First-principles data

| Formula | System | Theory | Calculated band gap [eV] |
|---|---|---|---|
| GeP | sheet, +0.5% biaxial strain in its plane | PBE0@PBE | 2.96 |